We ran r2SCAN+rVV10 on Tl<sub>2</sub>PtRh<sub>2</sub>Se<sub>6</sub> [C2/m] and found that its energy of formation is -0.46 eV per atom.
We ran r²SCAN on the 155Gd Mössbauer spectrum of Gd(HF)(BF4)2F [P21/m] and found that its isomer shift against a source in SmPd3 (Gd) is 0.67 mm/s, its quadrupole coupling (Gd) is 6.43 mm/s, its field gradient Vzz (Gd) is 14.6 ×10²¹ V/m² and its field gradient's asymmetry (Gd) is 0.06.
When Mg<sub>3</sub>MnAu<sub>6</sub> [P2<sub>1</sub>/m] is calculated with r²SCAN, the energy of formation is -0.46 eV per atom.
When TaNi<sub>14</sub>Cu [P4/mmm] is calculated with r²SCAN, the nearest neighbours (Ni–Ni) is 2.45 Å, the nearest neighbours (Ni–Cu) is 2.50 Å and the nearest neighbours (Ta–Ni) is 2.50 Å.
When CaMnO<sub>2</sub> [Fd-3m] is calculated with r2SCAN+U, the electron density of states mass is 0.38 m_e, the effective density of conduction states at 300 K is 5.8e+18 per cm³, the distance to the next conduction band of its spin is 0.19 eV, the hole mass is 2.3 m_e, the hole density of states mass is 8.8 m_e and the effective density of valence states at 300 K is 6.5e+20 per cm³.
We ran r²SCAN on CdReO<sub>4</sub>I [C2/m] and found that its hole mass (along b) is 1.2 m_e and its hole mass (along a) is 5.0 m_e.
We ran r²SCAN on antifluorite K<sub>2</sub>O and found that its nearest neighbours (K–O) is 2.76 Å.
When Rb<sub>2</sub>(O<sub>2</sub>)(OH) [Fmmm] is calculated with r²SCAN, the electron density of states mass is 5.1 m_e, the effective density of conduction states at 300 K is 2.9e+20 per cm³, the distance to the next conduction band of its spin is 3.11 eV, the hole mass is 7.0 m_e, the hole density of states mass is 6.6 m_e and the effective density of valence states at 300 K is 4.2e+20 per cm³.
We ran r²SCAN on CaAu4As [F-43m] and found that its reflectance (450 nm) is 55 %, its reflectance (550 nm) is 57 %, its reflectance (633 nm) is 53 % and its reflectance (650 nm) is 52 %.
When LaCeBr<sub>6</sub> [P-6] is calculated with r2SCAN+U, the electron density of states mass is 18 m_e, the effective density of conduction states at 300 K is 2e+21 per cm³, the distance to the next conduction band of its spin is 0.00 eV, the distance to the conduction bottom of the other spin is 0.89 eV, the hole mass is 33 m_e and the hole density of states mass is 13 m_e.
When Mg3As2 [R-3c] is calculated with r²SCAN, the mean Bader basin volume (Mg) is 7.2 Å³ and the mean Bader basin volume (As) is 45.6 Å³.
We ran r²SCAN on Mg3TiPd2 [Fd-3m] and found that its interband ε2 (0.5 eV) is 38, its interband ε2 (0.75 eV) is 39, its interband ε2 (1 eV) is 35, its interband ε2 (1.25 eV) is 41, its interband ε2 (1.5 eV) is 35 and its interband ε2 (2 eV) is 25.
When CsCo2PaO6 [Cmcm] is calculated with HSE06, the sizes of the largest moments within atomic spheres (Co) is 2.84 μB and the sizes of the largest moments within atomic spheres (O) is 0.23 μB.
When Na<sub>6</sub>MgO<sub>4</sub> [P6<sub>3</sub>mc] is calculated with r²SCAN, the energy of formation is -1.64 eV per atom.
We ran r²SCAN on Sr2MgReO6 [C2/m] and found that its energy of formation is -2.72 eV per atom.
We ran r²SCAN on K2Ge4O7 [P-3m1] and found that its field gradient Vzz (K) is 0.87 ×10²¹ V/m², its field gradient's asymmetry (K) is 0.00, its quadrupole coupling size (K) is 1.27 MHz and its highest NQR line (K) is 0.636 MHz.
We ran r²SCAN on Tl<sub>2</sub>IrF<sub>6</sub> [I4/mmm] and found that its field gradient Vzz (Tl) is 2.56 ×10²¹ V/m² and its field gradient's asymmetry (Tl) is 0.00.
When Sc<sub>6</sub>NiSb<sub>2</sub> [P-62m] is calculated with r²SCAN, the wavelength (dip in reflectance) is 600 nm and the reflectance (dip in reflectance) is 39 %.
We ran r²SCAN on Zn<sub>2</sub>Ga<sub>8</sub>Al [C2/m] and found that its absorption of a small sphere in water (400 to 700 nm) is 5.8 μm²/μm³ and its absorption of a small sphere in water (700 to 1350 nm) is 2.2 μm²/μm³.
When W2Fe5SiB2 [P4/mbm] is calculated with r²SCAN, the electrons per atom (filled shells, B 2p) is 2.7 and the band centre from the Fermi level (filled shells, B 2p) is -4.92 eV.
When Y<sub>3</sub>Mg<sub>3</sub>CuAg<sub>2</sub> [P-62m] is calculated with r²SCAN, the width of hyperbolic range is 0.00 eV and the mean interband ε2 from 800 to 2500 nm is 37.
When Ag<sub>2</sub>TiV<sub>2</sub>S<sub>6</sub> [C2/m] is calculated with r²SCAN, the distance to the next valence band of its spin is 0.25 eV.
We ran r²SCAN on YScAg<sub>4</sub> [Cmmm] and found that its reflectance (450 nm) is 40 %, its reflectance (550 nm) is 57 %, its reflectance (633 nm) is 51 % and its reflectance (650 nm) is 50 %.
We ran r²SCAN on NdNiGa [Pnma] and found that its states at the Fermi level is 0.63 per eV per atom.